[r²SCAN+rVV10 with HSE06 band edges] CdInSbTe (space group R3m, rhombohedral), point defect V_Te (remark: further charges may be stable): 0–0 transition energy for hole capture starting from charge state +1 = 0.53 eV, structural relaxation energy after a defect of charge +1 captures a hole = 0.62 eV, avg. phonon energy (h⁺ capture at q = +1) = 8 meV, lower bound to the Huang-Rhys S factor for hole capture at a centre in charge state +1 = 82.4, classical NMP hole-capture barrier (initial charge state +1) = 0.00 eV
[r²SCAN+rVV10] orthorhombic GeS, (100) surface, Ge-terminated, with S beneath: cleavage energy Ecl = 31.6 meV Å⁻², average surface stress (fxx + fyy)/2 (positive in tension) = 0.0 N/m
[r2SCAN] β-Si3N4, Ge_Si–C_N complex: E_bind for C_N^{•} + Ge_Si^{×} ⇌ (C_N-Ge_Si)^{•} (energy released on pairing) = 0.30 eV, E_bind for C_N^{×} + Ge_Si^{×} ⇌ (C_N-Ge_Si)^{×} (energy released on pairing) = 0.23 eV, E_bind for C_N′ + Ge_Si^{×} ⇌ (C_N-Ge_Si)′ (energy released on pairing) = 0.24 eV
[DD-RSH-CAM] CaBi2HfO6 (space group R3, rhombohedral), point defect N_O, site multiplicity 9, Wyckoff letter b, coordinates 0.01, 0.42, 0.78: (+2/+3) charge transition level above the VBM = 1.33 eV, (+2/+3) charge transition level below the CBM = 3.63 eV
[HSE06] HfZrO4 (space group Pc, monoclinic), Y_Hf–Al_Zr complex, alloy with ordered site occupancy (remark: the host may rearrange around Al_Zr–Y_Hf(+1)): magnetic moment (q = +1) = 1 Bohr magnetons
[r²SCAN+rVV10] Ge4Te3S (space group P2/c, monoclinic), (010) surface, Te-terminated, with Te and 2 Ge beneath, from the bulk band edges: ionization energy = 4.43 eV
[r²SCAN+rVV10 with HSE06 band edges] Ga7AlSb8 (space group F-43m, cubic), point defect C_Sb, Wyckoff 16e, fractional coordinates (0.37, 0.37, 0.37), defect formation energy minimized over allowed chemical potentials: formation energy (EF = Eg/2) = 2.03 eV
[r2SCAN] Ba2YNbO6 (space group Fm-3m), (111) surface, ending in half a plane of Y over BaO3, from the bulk band edges: ionization energy = 3.16 eV
[r2SCAN] CoGa4 (space group Im-3m, cubic), (100) surface, terminated by a half-occupied layer of Ga, with Co beneath: specific surface energy = 1.15 J m⁻²
[HSE06] Li3DySb2 (space group P-3m1, trigonal), point defect V_Dy (remark: further charges may be stable; 4f levels left out): (-1/0) charge transition level above the VBM = 0.00 eV, (-1/0) charge transition level below the CBM = 0.12 eV, (-2/-1) charge transition level above the VBM = 0.02 eV, (-2/-1) charge transition level below the CBM = 0.10 eV, (-3/-2) charge transition level above the VBM = 0.04 eV, (-3/-2) charge transition level below the CBM = 0.08 eV
[r2SCAN] grossite (CaAl4O7), (100) surface, terminated by a half-occupied layer of CaO, with AlO2 beneath, from the bulk band edges: electron affinity (EA) = 1.45 eV
[r2SCAN] Ti5Si (space group R32, rhombohedral), (01-12) surface, TiSi-terminated, with Ti beneath and, on the other side, Ti-terminated, with Ti and Ti beneath: average surface energy of the two slab faces = 2.17 J m⁻², mean direction-averaged surface stress (tensile positive) = 2.0 N/m
[r2SCAN] Nb2O5 (space group C2, monoclinic), (001) surface, O-terminated, with Nb beneath: specific surface energy = 0.42 J m⁻²
[HSE06] MgInAlTe4 (space group I-4, tetragonal), point defect V_Te: (0/+2) charge transition level above the VBM = 0.70 eV, (0/+2) charge transition level below the CBM = 1.49 eV
[HSE06] bixbyite In2O3 (space group Ia-3), F on O's site next to Sn on In's site: E_bind for Fermi level at the host's own trapped hole's level (energy released on pairing) = -0.60 eV, E_bind for Fermi level in the middle of the gap (energy released on pairing) = -0.60 eV, E_bind for Fermi level at the conduction band minimum (energy released on pairing) = -0.60 eV, E_bind for neutral pair from neutral constituents (energy released on pairing) = -0.60 eV
[HSE06] MgHg2S3 (space group Imm2, orthorhombic), point defect V_Mg: (+2/+4) charge transition level above the VBM = 0.62 eV, (+2/+4) charge transition level below the CBM = 0.92 eV, (0/+2) charge transition level above the VBM = 0.93 eV, (0/+2) charge transition level below the CBM = 0.61 eV, (-2/0) charge transition level above the VBM = 0.97 eV, (-2/0) charge transition level below the CBM = 0.57 eV
[r²SCAN with HSE06 band edges] BaNdGaO4 (space group P212121), K on Ba's site: spectral width of the emission at room temperature (e⁻ capture, initial q = 0) = 0.70 eV
[r2SCAN] Dy3InS6 (space group Pnnm, orthorhombic), (100) surface, S-terminated, with a half-occupied layer of Dy, DyS and 2 S beneath, from the bulk band edges (remark: 4f levels left out): ionization energy = 5.87 eV
[r²SCAN+U] MgV4O10 (space group P-1, triclinic), (01-1) surface, terminated by O (out of VO), with V (out of VO) and O beneath: theoretical energy gap at the surface = 0.61 eV
[PBE0] α-Al2O3, Zn_Al–Si_Al complex (remark: some electrons of Si_Al–Zn_Al(-4) may be the host's own; Si_Al–Zn_Al(-4) may not be converged): metastable (-4/-3) charge transition level above the VBM = 8.42 eV
[r2SCAN] Ba5Ru2O9(O2) (space group C2/c, monoclinic), (001) surface, terminated by a half-occupied layer of O, with Ba and O beneath, from the bulk band edges: ionization energy = 3.00 eV
[HSE06] hexagonal La2O3 (space group P-3m1, trigonal), Ge_La–Ge_La complex (remark: the host may rearrange around Ge_La–Ge_La(+3)): E_bind for Fermi level at the host's own trapped hole's level (energy released on pairing) = 0.24 eV
[r²SCAN+rVV10] C40H26K2O8 (space group C2/c, monoclinic), (100) surface, terminated by a half-occupied layer of KH, with O beneath, from the bulk band edges: electron affinity (EA) = 1.69 eV
[r2SCAN] BaGe2O5 (space group Cmce, orthorhombic), pair of Ba_Ge and Ge_Ba antisite defects, charge: 0 (remark: ends as another defect, in which an exchanged atom lies far from the site that it was given): ΔE for site exchange of a nearby atom pair = 7.97 eV